Calculated properties

With PBE0-D3(BJ)//ωB97X-D3(BJ), we obtain for the gas-phase dissociation Hf(NHMe)(OMe)3 → Hf(NHMe)(OMe)2 + OCH3 (remark: not checked against measurements) a bond dissociation energy D_0 of 4.88 eV.
Calculations on a 4-layer stack of GaSe in AbbA BccB CaaC AbbA stacking (sites lettered from the bottom, anions in capitals) with rev-vdW-DF2 with spin-orbit coupling (remark: not checked against measurements) yield an electrostatic potential offset of layer 2 relative to layer 1 (averaged over each layer's atoms, layers labelled from the bottom) of -12.1 mV, an electrostatic potential offset of layer 3 relative to layer 2 (averaged over each layer's atoms, layers labelled from the bottom) of -23.7 mV and an electrostatic potential offset of layer 4 relative to layer 3 (averaged over each layer's atoms, layers labelled from the bottom) of -36.6 mV.
Calculations on CO2 adsorbed on Ir(111) with an C precoverage of 3.9 nm⁻² (1.03 nm² surface supercell) with rev-vdW-DF2 (remark: this method missed its lab check on clean surfaces; the search may have missed a lower arrangement of the layer) yield an adsorption energy E_ads (negative = bound) of -0.20 eV and a change in adsorption energy relative to the clean surface (positive = weaker binding) of -0.03 eV.
With r²SCAN+rVV10 on r²SCAN geometries, we obtain for one impact of a neutral 50 eV Ar atom on slab of Si0.5Ge0.5(100)-(2×1) with one Cl at each end of every surface dimer (incident along the normal, aimed at a point 0.1 Å from the middle of the widest gap between the top atoms, on a line that passes 1.85 Å from Ge 1.2 Å below the top and 0.23 Å from Ge 2.5 Å below the top, slab at 0 K, at the moment of the greatest force on the projectile) (remark: not checked against measurements; one trajectory, not a mean) a potential energy referenced to the undisturbed surface and a distant projectile of 34.01 eV.
Calculations on alpha-WP2 (axes b < c < a) with r²SCAN + Boltzmann transport with electron-phonon scattering (remark: this method missed its lab check) yield a resistivity due to phonon scattering at T = 295 K (1/σ_avg, with σ averaged over directions) of 48.9 μΩ·cm and an electron mean free path at 295 K, ρλ/ρph of 5.23 nm.
Calculations on the band of the less bonded N-H stretch of hydrogen-bonded NH2 bonded to Mo and Si (one mode per cell) at the reacting site after the step Mo(CO)6 → Mo(CO)5* + CO on β-Si3N4(0001) with 6.0 NH2 and 6.0 NH per nm² (1.5 nm² cell) with GGA-PBEsol (remark: such values missed their lab check in r2SCAN+rVV10; the product may have lower forms) yield a harmonic frequency ω of 3302 cm-1.
Calculations on hydrogen interstitial migration in Fe in Im-3m (ferromagnetic, highest transition state on the 3D diffusion path, H with 5 Fe neighbors) with RPBE yield a H Bader charge of -0.37 e, a hydrogen atomic volume V from Bader partitioning of 3.2 Å^3, a local magnetic moment on H of 0.02 μ_B and a defect-induced change in the total magnetic moment of 0.3 μ_B.
Calculations on an Ti atom at an interstitial site inside a suspended 1T-PtSe2 monolayer with r²SCAN+rVV10+SOC (remark: such values missed their lab check) yield a (2+/+) CTL above the VBM of -0.81 eV, a (2+/+) CTL below the CBM of 2.20 eV, a position of the +2/+1 defect transition level relative to E_vac of -6.56 eV, a (+/0) CTL above the VBM of 0.14 eV, a (+/0) CTL below the CBM of 1.25 eV and a position of the +1/0 defect transition level relative to E_vac of -5.61 eV.
With r²SCAN+rVV10, we obtain for the reaction HfH* + F* + SiH4(g) → HfH2* + SiH3F(g) at a top Hf atom (originally bonded to 5 F and 1 O) on non-crystalline HfO2 with 6.7 F atoms per square nanometre (surface unit cell of 1.19 nm²) (remark: not checked against measurements; one patch of a glass that a learned potential made; the surface is metastable, as it has a lower form) a ligand-uptake reaction energy of 0.95 eV.
Calculations on Ru in P63/mmc ([10-10] compression with full transverse and shear relaxation) with r2SCAN meta-GGA yield a transverse strain perpendicular to the loading direction and to [-12-10] at 0.8% compressive strain of 0.2 %, a transverse strain perpendicular to the loading direction and to [-12-10] at 2% compressive strain of 0.4 %, a transverse strain perpendicular to the loading direction and to [-12-10] at 4% compressive strain of 0.8 %, a transverse strain perpendicular to the loading direction and to [-12-10] at 6% compressive strain of 1.1 %, a transverse strain perpendicular to the loading direction and to [-12-10] at 8% compressive strain of 1.4 % and a transverse strain perpendicular to the loading direction and to [-12-10] at 10% compressive strain of 1.6 %.
Calculations on the aqueous equilibrium [MgCl(H2O)5]⁺ ⇌ [MgCl(OH)(H2O)4] + H⁺ with PBE0-D3(BJ)/SMD//B3LYP-D4 with no outer waters and a literature proton hydration energy (remark: the same calculation in ωB97M-V/SMD missed its lab check; the method's mean absolute error on like measurements is 4.1 log units) yield a −log Ka at 25 °C of 15.1.
With transition-state theory on optB88-vdW//r²SCAN+rVV10, we obtain for Mo(CO)6 adsorbed on a full inhibitor layer of bis(dimethylamino)dimethylsilane (bound by SiMe2(NMe2)2 → SiC6H17N2* + ½ H2; 2.0 per nm²) on bare molybdenum(110) (1.54 nm² slab cell, gas phase at 10 Pa) (remark: not checked against measurements; with estimated vibrations) a lg θeq for molecular adsorption at 250 °C, with no reactions considered of -7.0.
With rev-vdW-DF2, we obtain for the reaction C2H6* → 2 CH3* on Si-terminated MnP-type RhSi(011) (axes b < a < c) (remark: this method missed its lab check) a forward activation barrier from the adsorbed reactant of 2.26 eV and an apparent activation energy relative to the gas-phase reactant of 1.99 eV.
With r²SCAN+rVV10, we obtain for tetrakis(dimethylamido)hafnium adsorbed on a full inhibitor layer of ethanol (bound by EtOH → C2H5O* + ½ H2; 4.7 per nm²), less one molecule per cell, on bare Cu(111) (1.48 nm² cell) (remark: not checked against measurements; the inhibitors move aside, over an unknown barrier) a molecular adsorption energy, E(surface + molecule) − E(surface) − E(molecule) of -0.99 eV.
With r2SCAN meta-GGA, we obtain for an O atom (bonded to 4 Ga; 2.63 Å from the defect) at interstitial H (charge -1; as H on metal; nearest metals Ga at 1.6 Å, Ga at 2.1 Å, Ga at 2.8 Å, Ga at 2.8 Å and Ga at 3.5 Å) in amorphous Ga2O3 (remark: not checked against measurements; a learned potential made the glass; usually not the lowest form at this charge; without the cell's charged background, about 0.2 eV higher per unit of positive charge; with the core hole its sign may differ) an initial-state O 1s core-level shift (CLS) from the mean O binding energy in the defect-free film of -0.17 eV and an initial-state O 1s core-level binding energy shift relative to the same atom in the defect-free structure of -0.20 eV.
Calculations on an O atom (bonded to 3 In; 2.62 Å from the defect) at an O vacancy (charge +2; the missing O was bonded to 4 In; nearest metals In at 2.2 Å, In at 2.3 Å, In at 2.3 Å, In at 2.7 Å and In at 3.6 Å) in amorphous-phase In2O3 with HSE06 on r²SCAN geometries (remark: such values missed their lab check; a learned potential made the glass; includes a lasting rearrangement of the glass) yield an electric quadrupole coupling constant C_Q of the O-17 nucleus of 2.15 MHz.